1. C DB with three Si nearest neighbours near the interface of SiO2/4H-SiC, polar faces, 0.8 Å into the 4H-SiC from interface 2, the C face, (000-1), of 4H-SiC against SiO2, total charge +1, reaction: C-H + H on an anion → bare C + H2: HSE06 (remark: one path at one site in one model; this method missed its lab check) energy of the initial state relative to the neutral dangling bond alone, H2 in the gas and a hole at the valence edge of 4H-SiC -3.35 eV, energy of the transition state relative to the neutral dangling bond alone, H2 in the gas and a hole at the valence edge of 4H-SiC 0.55 eV, energy of the final state relative to the neutral dangling bond alone, H2 in the gas and a hole at the valence edge of 4H-SiC 0.11 eV